At the r2SCAN+rVV10//rev-vdW-DF2 level, the deposition of solid Mo from MoF5 vapor and 5/6 equiv of gaseous B2H6 with 5/3 BF3 and 5/2 H2 as gaseous byproducts (remark: this method missed its lab check, putting depositions too far uphill) shows an electronic reaction energy of -4.51 eV, a reaction free energy with each gas at 1 bar (200 °C) of -5.86 eV, a reaction free energy with each gas at 1 bar (300 °C) of -6.10 eV and a reaction free energy with each gas at 1 bar (400 °C) of -6.33 eV. At the optB88-vdW//rev-vdW-DF2 level, the reaction Rh(CH2CHCHCH2)Cp(g) + 1/2 CH3CH(CH3)OH(g) → Rh(s) + CpH(g) + 1/2 CH3C(CH2)OH(g) + CH2CHCHCH2(g) (remark: this method missed its lab check, putting depositions too far uphill) shows an electronic reaction energy of 0.37 eV, a reaction free energy with each gas at 1 bar (200 °C) of -0.59 eV, a reaction free energy with each gas at 1 bar (300 °C) of -0.77 eV and a reaction free energy with each gas at 1 bar (400 °C) of -0.95 eV. At the r2SCAN+rVV10//rev-vdW-DF2 level, the reaction 3 Al(N(CH3)2)3(g) + Sc(N(CH3)2)3(g) → Al3Sc(s) + 12 CH3NCH2(g) + 6 H2(g) (remark: this method missed its lab check, putting depositions too far uphill) shows an electronic reaction energy of 17.23 eV, a reaction free energy with each gas at 1 bar (200 °C) of 5.35 eV, a reaction free energy with each gas at 1 bar (300 °C) of 3.30 eV and a reaction free energy with each gas at 1 bar (400 °C) of 1.24 eV. According to RPBE//rev-vdW-DF2, the reaction Ru(EtCp)2(g) + 37/2 O2(g) → Ru(s) + 14 CO2(g) + 9 H2O(g) (remark: this method missed its lab check, putting depositions too far uphill) has an electronic reaction energy of -75.08 eV, a reaction free energy with each gas at 1 bar (200 °C) of -76.73 eV, a reaction free energy with each gas at 1 bar (300 °C) of -77.16 eV and a reaction free energy with each gas at 1 bar (400 °C) of -77.61 eV. According to rev-vdW-DF2, the reaction Rh(EtCp)(chd)(g) → Rh(s) + 35/4 C(s) + 17/4 CH4(g) (chd: 1,3-cyclohexadiene) (remark: this method missed its lab check, putting depositions too far uphill) has an electronic reaction energy of -5.10 eV, a reaction free energy with each gas at 1 bar (200 °C) of -7.24 eV, a reaction free energy with each gas at 1 bar (300 °C) of -7.64 eV and a reaction free energy with each gas at 1 bar (400 °C) of -8.02 eV. At the rev-vdW-DF2 level, the reaction Ir(Me-amd)(CO)2(g) + SiH3CH3(g) → IrSi(s) + 3/2 CH3CHNCH3(g) + 1/2 CH2NH(g) + 2 CO(g) + 3/2 H2(g) (Me-amd: N,N'-dimethylacetamidinate) (remark: this method missed its lab check, putting depositions too far uphill) shows an electronic reaction energy of 1.04 eV, a reaction free energy with each gas at 1 bar (200 °C) of -1.38 eV, a reaction free energy with each gas at 1 bar (300 °C) of -1.83 eV and a reaction free energy with each gas at 1 bar (400 °C) of -2.28 eV. At the RPBE//rev-vdW-DF2 level, the reaction Al(CH3CH(CH2)CH3)3(g) + Ir(acac)(CO)2(g) → IrAl(s) + CH3C(O)CHCCH2(g) + 2 CH3C(CH2)CH3(g) + CH3CCH(g) + 3 CO(g) + 4 H2(g) (acac: acetylacetonate) (remark: this method missed its lab check, putting depositions too far uphill) shows an electronic reaction energy of 6.37 eV, a reaction free energy with each gas at 1 bar (200 °C) of -1.18 eV, a reaction free energy with each gas at 1 bar (300 °C) of -2.49 eV and a reaction free energy with each gas at 1 bar (400 °C) of -3.81 eV. At the rev-vdW-DF2 level, the reaction 5/4 [Al(N(CH3)2)3]2(g) + NiCp(NO)(g) + 1/10 H2(g) → NiAl(s) + 1/2 Al(N(CH3)2)3(g) + AlCp(g) + 3/5 HN(CH3)2(g) + 27/5 CH3NCH2(g) + NH3(g) + H2O(g) (remark: this method missed its lab check, putting depositions too far uphill) shows an electronic reaction energy of 6.55 eV, a reaction free energy with each gas at 1 bar (200 °C) of 0.20 eV, a reaction free energy with each gas at 1 bar (300 °C) of -1.01 eV and a reaction free energy with each gas at 1 bar (400 °C) of -2.21 eV. According to rev-vdW-DF2, the reaction Al(CH3CH(CH2)CH3)3(g) + Ru(EtCp)2(g) → RuAl(s) + 2 cyclo[C(CHCH3)CHCHCHCH](g) + 3/2 CH3CH(CH3)CH3(g) + 3/2 CH3C(CH2)CH3(g) + H2(g) (remark: this method missed its lab check, putting depositions too far uphill) has an electronic reaction energy of 1.15 eV, a reaction free energy with each gas at 1 bar (200 °C) of -2.27 eV, a reaction free energy with each gas at 1 bar (300 °C) of -2.90 eV and a reaction free energy with each gas at 1 bar (400 °C) of -3.53 eV. At the r2SCAN+rVV10//rev-vdW-DF2 level, the reaction Ru(chd)(CO)3(g) + 3 [Al(N(CH3)2)3]2(g) → RuAl6(s) + chd(g) + 9 HN(CH3)2(g) + 9 CH3NCH2(g) + 3 CO(g) (chd: 1,3-cyclohexadiene) (remark: this method missed its lab check, putting depositions too far uphill) shows an electronic reaction energy of 23.09 eV, a reaction free energy with each gas at 1 bar (200 °C) of 7.43 eV, a reaction free energy with each gas at 1 bar (300 °C) of 4.43 eV and a reaction free energy with each gas at 1 bar (400 °C) of 1.46 eV. At the optB88-vdW//rev-vdW-DF2 level, the reaction Ir(EtCp)(cod)(g) + 81/2 H2O2(g) → Ir(s) + 15 CO2(g) + 51 H2O(g) (cod: 1,5-cyclooctadiene) (remark: this method missed its lab check, putting depositions too far uphill) shows an electronic reaction energy of -124.80 eV, a reaction free energy with each gas at 1 bar (200 °C) of -141.80 eV, a reaction free energy with each gas at 1 bar (300 °C) of -145.16 eV and a reaction free energy with each gas at 1 bar (400 °C) of -148.42 eV. At the RPBE//rev-vdW-DF2 level, the reaction NiCp2(g) + 2 SiH4(g) → NiSi2(s) + 1/2 CpH(g) + 15/4 C2H4(g) (remark: this method missed its lab check, putting depositions too far uphill) shows an electronic reaction energy of -2.56 eV, a reaction free energy with each gas at 1 bar (200 °C) of -3.14 eV, a reaction free energy with each gas at 1 bar (300 °C) of -3.35 eV and a reaction free energy with each gas at 1 bar (400 °C) of -3.56 eV. At the rev-vdW-DF2 level, the reaction 13 CoSi2(s) + Co(acac)2(g) → 14 CoSi(s) + 2 SiO2(s) + 10 SiC(s) + 7 H2(g) (acac: acetylacetonate) (remark: this method missed its lab check, putting depositions too far uphill) shows an electronic reaction energy of -13.30 eV, a reaction free energy with each gas at 1 bar (200 °C) of -16.89 eV, a reaction free energy with each gas at 1 bar (300 °C) of -17.33 eV and a reaction free energy with each gas at 1 bar (400 °C) of -17.77 eV. According to RPBE//rev-vdW-DF2, the reaction Ti(C6H6)2(g) + 3/2 [Al(N(CH3)2)3]2(g) → Al3Ti(s) + 2 C6H6(g) + 9 CH3NCH2(g) + 9/2 H2(g) (remark: this method missed its lab check, putting depositions too far uphill) has an electronic reaction energy of 9.77 eV, a reaction free energy with each gas at 1 bar (200 °C) of -1.50 eV, a reaction free energy with each gas at 1 bar (300 °C) of -3.50 eV and a reaction free energy with each gas at 1 bar (400 °C) of -5.50 eV. At the optB88-vdW//rev-vdW-DF2 level, the reaction 3 RhCl(PF3)2(g) + 11 SiH3Cl(g) → Rh3Si4(s) + 6 PF3(g) + 7 SiCl2(g) + 33/2 H2(g) (remark: this method missed its lab check, putting depositions too far uphill) shows an electronic reaction energy of 1.67 eV, a reaction free energy with each gas at 1 bar (200 °C) of -8.68 eV, a reaction free energy with each gas at 1 bar (300 °C) of -10.58 eV and a reaction free energy with each gas at 1 bar (400 °C) of -12.49 eV. According to RPBE//rev-vdW-DF2, the reaction 2 TiAl(s) + TiCl4(g) → TiAl2(s) + 2 TiCl2(s) (remark: this method missed its lab check, putting depositions too far uphill) has an electronic reaction energy of 0.27 eV, a reaction free energy with each gas at 1 bar (200 °C) of 1.49 eV, a reaction free energy with each gas at 1 bar (300 °C) of 1.73 eV and a reaction free energy with each gas at 1 bar (400 °C) of 1.96 eV. According to optB88-vdW//rev-vdW-DF2, the reaction 3 IrF6(g) + 11/2 SiH2Cl2(g) → Ir3Si(s) + 9/2 SiF4(g) + 11 HCl(g) (remark: this method missed its lab check, putting depositions too far uphill) has an electronic reaction energy of -33.29 eV, a reaction free energy with each gas at 1 bar (200 °C) of -37.37 eV, a reaction free energy with each gas at 1 bar (300 °C) of -38.18 eV and a reaction free energy with each gas at 1 bar (400 °C) of -39.00 eV. At the r2SCAN+rVV10//rev-vdW-DF2 level, the reaction W(C6H6)2(g) + 2/3 Si3H8(g) → WSi2(s) + 2 C6H6(g) + 8/3 H2(g) (remark: this method missed its lab check, putting depositions too far uphill) shows an electronic reaction energy of -4.08 eV, a reaction free energy with each gas at 1 bar (200 °C) of -5.75 eV, a reaction free energy with each gas at 1 bar (300 °C) of -6.08 eV and a reaction free energy with each gas at 1 bar (400 °C) of -6.41 eV. At the rev-vdW-DF2 level, the reaction 2 Al(C2H5)3(g) + 1/2 [Cu(Me-amd)]2(g) → CuAl2(s) + CH3CHNCH3(g) + 6 C2H4(g) + HCN(g) + 7/2 H2(g) (Me-amd: N,N'-dimethylacetamidinate) (remark: this method missed its lab check, putting depositions too far uphill) shows an electronic reaction energy of 6.24 eV, a reaction free energy with each gas at 1 bar (200 °C) of -0.60 eV, a reaction free energy with each gas at 1 bar (300 °C) of -1.80 eV and a reaction free energy with each gas at 1 bar (400 °C) of -2.99 eV. According to optB88-vdW//rev-vdW-DF2, the reaction 1/2 [Ta(CH3O)5]2(g) + 5 Al(C2H5)3(g) → Ta(s) + 5 Al(C2H5)2(CH3O)(g) + 5/2 C2H4(g) + 5/2 C2H6(g) (remark: this method missed its lab check, putting depositions too far uphill) has an electronic reaction energy of 0.86 eV, a reaction free energy with each gas at 1 bar (200 °C) of -2.52 eV, a reaction free energy with each gas at 1 bar (300 °C) of -3.20 eV and a reaction free energy with each gas at 1 bar (400 °C) of -3.85 eV. At the optB88-vdW//rev-vdW-DF2 level, the reaction NiCp2(g) + 2 SiH3Cl(g) → NiSi(s) + 2 CpH(g) + SiCl2(g) + 2 H2(g) (remark: this method missed its lab check, putting depositions too far uphill) shows an electronic reaction energy of -0.63 eV, a reaction free energy with each gas at 1 bar (200 °C) of -1.83 eV, a reaction free energy with each gas at 1 bar (300 °C) of -2.08 eV and a reaction free energy with each gas at 1 bar (400 °C) of -2.32 eV. At the r2SCAN+rVV10//rev-vdW-DF2 level, the reaction 5 MoO2Cl2(g) + 22 SiHCl3(g) → Mo5Si3(s) + 19 SiCl4(g) + H2(g) + 10 H2O(g) (remark: this method missed its lab check, putting depositions too far uphill) shows an electronic reaction energy of -9.58 eV, a reaction free energy with each gas at 1 bar (200 °C) of -8.06 eV, a reaction free energy with each gas at 1 bar (300 °C) of -8.03 eV and a reaction free energy with each gas at 1 bar (400 °C) of -7.99 eV. According to RPBE//rev-vdW-DF2, the reaction 2 Ni(PF3)4(g) + 1/2 Si2Cl6(g) + 3/2 H2(g) → Ni2Si(s) + 8 PF3(g) + 3 HCl(g) (remark: this method missed its lab check, putting depositions too far uphill) has an electronic reaction energy of 3.36 eV, a reaction free energy with each gas at 1 bar (200 °C) of -2.40 eV, a reaction free energy with each gas at 1 bar (300 °C) of -3.49 eV and a reaction free energy with each gas at 1 bar (400 °C) of -4.56 eV. According to optB88-vdW//rev-vdW-DF2, the reaction 3 Mo(PF3)6(g) + 4/3 SiH3Cl(g) → Mo3Si(s) + 1/3 SiCl4(g) + 18 PF3(g) + 2 H2(g) (remark: this method missed its lab check, putting depositions too far uphill) has an electronic reaction energy of 8.24 eV, a reaction free energy with each gas at 1 bar (200 °C) of -5.38 eV, a reaction free energy with each gas at 1 bar (300 °C) of -7.93 eV and a reaction free energy with each gas at 1 bar (400 °C) of -10.44 eV. According to optB88-vdW//rev-vdW-DF2, the reaction 7/2 RhSi(s) + [RhCl(PF3)2]2(g) → 7/3 Rh2P(s) + 5/6 RhP2(s) + 1/2 SiCl4(g) + 3 SiF4(g) (remark: this method missed its lab check, putting depositions too far uphill) has an electronic reaction energy of -10.87 eV, a reaction free energy with each gas at 1 bar (200 °C) of -12.51 eV, a reaction free energy with each gas at 1 bar (300 °C) of -12.82 eV and a reaction free energy with each gas at 1 bar (400 °C) of -13.12 eV. According to rev-vdW-DF2, the reaction Ru(s) + SiH(CH3)3(g) → RuSi(s) + 1/2 C(s) + 5/2 CH4(g) (remark: not checked against measurements) has an electronic reaction energy of -1.58 eV, a reaction free energy with each gas at 1 bar (200 °C) of -2.31 eV, a reaction free energy with each gas at 1 bar (300 °C) of -2.47 eV and a reaction free energy with each gas at 1 bar (400 °C) of -2.61 eV. At the rev-vdW-DF2 level, the reaction 2 Ru(C6H6)(chd)(g) + 9 SiH2Cl2(g) → Ru2Si3(s) + 4 C6H6(g) + 6 SiHCl3(g) + 8 H2(g) (chd: 1,3-cyclohexadiene) (remark: this method missed its lab check, putting depositions too far uphill) shows an electronic reaction energy of -5.88 eV, a reaction free energy with each gas at 1 bar (200 °C) of -10.15 eV, a reaction free energy with each gas at 1 bar (300 °C) of -10.90 eV and a reaction free energy with each gas at 1 bar (400 °C) of -11.66 eV. According to optB88-vdW//rev-vdW-DF2, the reaction Pt(MeCp)(CH3)3(g) + SiH3N(CH3)2(g) → PtSi(s) + cyclo[C(CH2)CHCHCHCH](g) + CH3NCH2(g) + 3/2 C2H4(g) + 4 H2(g) (remark: this method missed its lab check, putting depositions too far uphill) has an electronic reaction energy of 1.61 eV, a reaction free energy with each gas at 1 bar (200 °C) of -2.39 eV, a reaction free energy with each gas at 1 bar (300 °C) of -3.07 eV and a reaction free energy with each gas at 1 bar (400 °C) of -3.76 eV. At the RPBE//rev-vdW-DF2 level, the reaction 3/2 RhSi(s) + Rh(C2H4)2Cp(g) → 1/2 Rh5Si3(s) + 23/4 C(s) + 13/4 CH4(g) (remark: this method missed its lab check, putting depositions too far uphill) shows an electronic reaction energy of -4.54 eV, a reaction free energy with each gas at 1 bar (200 °C) of -5.87 eV, a reaction free energy with each gas at 1 bar (300 °C) of -6.13 eV and a reaction free energy with each gas at 1 bar (400 °C) of -6.37 eV. At the optB88-vdW//rev-vdW-DF2 level, the reaction Nb(CH3)3Cl2(g) + 3 SiH3N(CH3)2(g) → NbSi2(s) + 3 CH3NCH2(g) + SiCl2(g) + 9/2 H2(g) + 3 CH4(g) (remark: this method missed its lab check, putting depositions too far uphill) shows an electronic reaction energy of 1.54 eV, a reaction free energy with each gas at 1 bar (200 °C) of -3.20 eV, a reaction free energy with each gas at 1 bar (300 °C) of -4.08 eV and a reaction free energy with each gas at 1 bar (400 °C) of -4.96 eV. According to rev-vdW-DF2, the overall reaction 2 IrF6(g) + 15 AlH(CH3)2(g) → Ir2Al9(s) + 6 Al(CH3)F2(g) + 9 CH3(g) + 15 CH4(g) (remark: this method missed its lab check, putting depositions too far uphill) has an electronic reaction energy of -34.75 eV, a reaction free energy with each gas at 1 bar (200 °C) of -39.46 eV, a reaction free energy with each gas at 1 bar (300 °C) of -40.61 eV and a reaction free energy with each gas at 1 bar (400 °C) of -41.70 eV. According to r2SCAN+rVV10//rev-vdW-DF2, the reaction 2 Ru(s) + B2H6(g) → 2 RuB(s) + 3 H2(g) (remark: not checked against measurements) has an electronic reaction energy of -1.36 eV, a reaction free energy with each gas at 1 bar (200 °C) of -2.68 eV, a reaction free energy with each gas at 1 bar (300 °C) of -2.88 eV and a reaction free energy with each gas at 1 bar (400 °C) of -3.09 eV.